formula	symmetry	method	remark	E_form [eV per atom]
CuBiSF2	Cmcm	vdW-DF-cx	doubtful: it relaxed to a cell whose proportions differ from the given one's by over 8%	-1.42